Simulation summary

## NaZnHBr2 (Pmmm, No. 47), at 5 GPa
MACE-MPA-0 (machine-learned potential) results
volume per atom: 18.1 A^3/atom